First-principles data

TiSi₄C₅ in R3m was studied in r2SCAN (remark: doubtful: it includes the strain energy of another functional's geometry), where its ΔEf equals -0.29 eV per atom.

ZrSnGeSi₃N₈ in R3m (+2.4% [0001] uniaxial strain, lateral dimensions fixed) was studied in PBE0@PBE, where its theoretical bandgap equals 2.59 eV.

SnSi3O8 in P3 (at 1.5 GPa) was studied in PBEsol, where its theoretical bandgap equals 3.45 eV.

Within MACE-MPA-0 (machine-learned potential), Hf₂ZrNb₃N₆ in P3m1 (biaxially strained by -1% in the (0001) plane) is found to have an energy difference ΔE with respect to the unstrained lattice of 2.180 meV atom⁻¹ and an average in-plane stress (tensile positive) of -3.062 GPa.

Within GFN1-xTB (tight binding), SnSi3 in R3m is found to have an atomic volume of 24.1 A^3/atom.

Within PBEsol, Li4InVO6 in Cm (+1% biaxial strain in the (001) plane, other dimensions held) is found to have a theoretical minimum direct band gap of 2.676 eV.

Within r²SCAN+rVV10, ZrHf₂SSe₅ in P3m1 (+1% [0001] uniaxial strain, lateral dimensions fixed) is found to have an energy difference ΔE with respect to the unstrained lattice of 0.266 meV atom⁻¹ and a uniaxial tensile stress (negative in compression) of 0.336 GPa.

HfNbTi₂Si₄ in Pmmm (biaxially strained by -0.75% in the (100) plane) was studied in PBEsol, where its atomic volume equals 15.2 A^3/atom.

Gd₂Au₂Ga₆Si₃ in I4mm was studied in PBE+U, where its total magnetic moment per atom equals 0.00 Bohr magnetons per atom.

Within PET-MAD-S 1.6 (machine-learned potential), KSr₂AsBr₂ in P6̄m2 is found to have a stiffness matrix element C44 of 16.95 GPa, a VRH Poisson's ratio of 0.268, a polycrystalline P-wave velocity of 3.532 km/s, a shear sound speed (polycrystalline) of 1.988 km/s and a Debye temperature (elastic) of 203.2 K.

Within PET-OMAD-S (machine-learned potential), Hg₄ZnTe₅ in I4̄m2 (biaxially strained by +1.5% in the (110) plane) is found to have an energy difference ΔE with respect to the unstrained lattice of 1.802 meV atom⁻¹ and an average in-plane stress (tensile positive) of 0.558 GPa.

Within PET-OMAD-S (machine-learned potential), TiV2Si6 in C222 is found to have a ΔEf of -0.61 eV per atom.